DFT results

Task: estimate the GLLB-SC result for HfSnTe2Se2 (C2) (+1.5% uniaxial strain along [100]) (remark: doubtful).
Answer: hole mass (harmonic mean over directions) 0.754 m_e